{"formula": "2H-MoSe2 (P63/mmc) with Sb on 6.25% of the Se sites (2.0×10²¹ cm⁻³)", "case": "bulk layered crystal, periodic array of neutral dopants, at the undoped r2SCAN+rVV10 lattice, no spin-orbit coupling", "xc": "TASK on r2SCAN+rVV10 geometries", "remark": "the same calculation in HSE06 missed its lab check", "optical effective mass (undoped host with as many holes in rigid bands) [m_e]": 1.01, "unscreened plasma energy (undoped host with as many holes in rigid bands) [eV]": 1.66}
{"formula": "GaP (F-43m) with Mg on 6.25% of the Ga sites (1.5×10²¹ cm⁻³)", "case": "periodic array of neutral dopants, at the undoped r2SCAN lattice, no spin-orbit coupling", "xc": "LAK on r2SCAN geometries", "remark": "the same calculation in HSE06 missed its lab check", "optical effective mass (undoped host with as many holes in rigid bands) [m_e]": 0.510, "unscreened plasma energy (undoped host with as many holes in rigid bands) [eV]": 2.04}
{"formula": "GaAlAs2 (P-4m2) doped with magnesium to 3.4×10²⁰ cm⁻³ (3.12% of the aluminum sites)", "case": "ordered alloy, periodic array of neutral dopants, at the undoped r2SCAN lattice, no spin-orbit coupling", "xc": "TASK on r2SCAN geometries", "remark": "the same calculation in HSE06 missed its lab check", "optical effective mass (undoped host with as many holes in rigid bands) [m_e]": 0.464, "unscreened plasma energy (undoped host with as many holes in rigid bands) [eV]": 1.01}
{"formula": "InAlP2 (P-4m2) doped with silicon to 6.8×10²⁰ cm⁻³ (6.25% of the indium sites)", "case": "ordered alloy, periodic array of neutral dopants, at the undoped r2SCAN lattice, no spin-orbit coupling", "xc": "LAK on r2SCAN geometries", "remark": "the same calculation in HSE06 missed its lab check", "optical effective mass (undoped host with as many electrons in rigid bands) [m_e]": 0.462, "unscreened plasma energy (undoped host with as many electrons in rigid bands) [eV]": 1.43}
{"formula": "heavily beryllium-doped InAlP2 (P-4m2) with 12.5% indium-site substitution (1.4×10²¹ cm⁻³)", "case": "ordered alloy, periodic array of neutral dopants, at the undoped r2SCAN lattice, no spin-orbit coupling", "xc": "TASK on r2SCAN geometries", "remark": "the same calculation in HSE06 missed its lab check", "optical effective mass (undoped host with as many holes in rigid bands) [m_e]": 0.676, "unscreened plasma energy (undoped host with as many holes in rigid bands) [eV]": 1.67}
{"formula": "2H-phase MoS2 (P63/mmc) with 4.17% Re-for-Mo substitution (dopant concentration 7.7×10²⁰ cm⁻³)", "case": "bulk layered crystal, periodic array of neutral dopants, at the undoped r2SCAN+rVV10 lattice, no spin-orbit coupling", "xc": "HSE06 on r2SCAN+rVV10 geometries", "remark": "this method missed its lab check", "optical effective mass (undoped host with as many electrons in rigid bands) [m_e]": 0.658, "unscreened plasma energy (undoped host with as many electrons in rigid bands) [eV]": 1.27}
{"formula": "HfS2 (P-3m1) with 2.08% Br substitution for S (6.2×10²⁰ cm⁻³)", "case": "bulk layered crystal, periodic array of neutral dopants, at the undoped r2SCAN+rVV10 lattice, no spin-orbit coupling", "xc": "LAK on r2SCAN+rVV10 geometries", "remark": "the same calculation in HSE06 missed its lab check", "optical effective mass (undoped host with as many electrons in rigid bands) [m_e]": 0.730, "unscreened plasma energy (undoped host with as many electrons in rigid bands) [eV]": 1.08}
{"formula": "bulk AlP (F-43m) in which C substitutes for 6.25% of the P (N_C = 1.5×10²¹ cm⁻³)", "case": "periodic array of neutral dopants, at the undoped r2SCAN lattice, no spin-orbit coupling", "xc": "HSE06 on r2SCAN geometries", "remark": "this method missed its lab check", "optical effective mass (undoped host with as many holes in rigid bands) [m_e]": 0.638, "unscreened plasma energy (undoped host with as many holes in rigid bands) [eV]": 1.81}
{"formula": "2H-WSe2 (P63/mmc) with 6.25% of the Se atoms replaced by Cl (2.0×10²¹ cm⁻³)", "case": "bulk layered crystal, periodic array of neutral dopants, at the undoped r2SCAN+rVV10 lattice, no spin-orbit coupling", "xc": "LAK on r2SCAN+rVV10 geometries", "remark": "the same calculation in HSE06 missed its lab check", "optical effective mass (undoped host with as many electrons in rigid bands) [m_e]": 0.629, "unscreened plasma energy (undoped host with as many electrons in rigid bands) [eV]": 2.10}
{"formula": "bulk BP (F-43m) in which C substitutes for 6.25% of the P (N_C = 2.7×10²¹ cm⁻³)", "case": "periodic array of neutral dopants, at the undoped r2SCAN lattice, no spin-orbit coupling", "xc": "LAK on r2SCAN geometries", "remark": "the same calculation in HSE06 missed its lab check", "optical effective mass (undoped host with as many holes in rigid bands) [m_e]": 0.449, "unscreened plasma energy (undoped host with as many holes in rigid bands) [eV]": 2.87}
{"formula": "2H-WS2 (P63/mmc) with 6.25% of the S atoms replaced by Cl (2.3×10²¹ cm⁻³)", "case": "bulk layered crystal, periodic array of neutral dopants, at the undoped r2SCAN+rVV10 lattice, site symmetry 3m, no spin-orbit coupling", "xc": "r2SCAN on r2SCAN+rVV10 geometries", "remark": "the same calculation in HSE06 missed its lab check; another form is close in energy, and other methods may prefer it", "optical effective mass (undoped host with as many electrons in rigid bands) [m_e]": 0.644, "unscreened plasma energy (undoped host with as many electrons in rigid bands) [eV]": 2.22}
{"formula": "P-4m2 InAlP2 doped with 1.4×10^21 cm^-3 S on P sites (6.25% substitution)", "case": "ordered alloy, periodic array of neutral dopants, at the undoped r2SCAN lattice, no spin-orbit coupling", "xc": "TASK on r2SCAN geometries", "remark": "the same calculation in HSE06 missed its lab check", "optical effective mass (undoped host with as many electrons in rigid bands) [m_e]": 0.455, "unscreened plasma energy (undoped host with as many electrons in rigid bands) [eV]": 2.03}
{"formula": "2H-phase WSe2 (P63/mmc) with 4.17% V-for-W substitution (dopant concentration 6.7×10²⁰ cm⁻³)", "case": "bulk layered crystal, periodic array of neutral dopants, at the undoped r2SCAN+rVV10 lattice, no spin-orbit coupling", "xc": "r2SCAN on r2SCAN+rVV10 geometries", "remark": "the same calculation in HSE06 missed its lab check; the sampled k-points may miss some valleys", "optical effective mass (undoped host with as many holes in jellium) [m_e]": 0.860, "unscreened plasma energy (undoped host with as many holes in jellium) [eV]": 1.04}
{"formula": "GaP (F-43m) with Si on 3.12% of the Ga sites (7.7×10²⁰ cm⁻³)", "case": "periodic array of neutral dopants, at the undoped r2SCAN lattice, no spin-orbit coupling", "xc": "r²SCAN", "remark": "the same calculation in HSE06 missed its lab check", "optical effective mass (undoped host with as many electrons in rigid bands) [m_e]": 0.420, "unscreened plasma energy (undoped host with as many electrons in rigid bands) [eV]": 1.59}
{"formula": "P-4m2 InAlP2 doped with 6.8×10^20 cm^-3 S on P sites (3.12% substitution)", "case": "ordered alloy, periodic array of neutral dopants, at the undoped r2SCAN lattice, no spin-orbit coupling", "xc": "r²SCAN", "remark": "the same calculation in HSE06 missed its lab check", "optical effective mass (undoped host with as many electrons in rigid bands) [m_e]": 0.429, "unscreened plasma energy (undoped host with as many electrons in rigid bands) [eV]": 1.48}
{"formula": "heavily doped GaP (F-43m) with 1.56% substitution of P by S ([S] = 3.9×10²⁰ cm⁻³)", "case": "periodic array of neutral dopants, at the undoped r2SCAN lattice, no spin-orbit coupling", "xc": "TASK on r2SCAN geometries", "remark": "the same calculation in HSE06 missed its lab check", "optical effective mass (undoped host with as many electrons in rigid bands) [m_e]": 0.356, "unscreened plasma energy (undoped host with as many electrons in rigid bands) [eV]": 1.22}